Computed values

Task: estimate the r2SCAN+rVV10 shifted to the HSE06 gap result for KIn2TaCl8 (space group P-1).
Answer: computed absorption onset relative to the band gap 0.29 eV, direct absorption edge (α = 10 μm⁻¹) 1.80 eV, α at 589 nm (direct transitions only) 16 per μm and ideal solar cell efficiency η (thickness L = 0.5 μm, direct absorption) 22.9 %